First-principles data

- WCoSi (Ama2, No. 40), (102)-oriented surface, no spin: DFT-r2SCAN γ_surf 3.1 J/m^2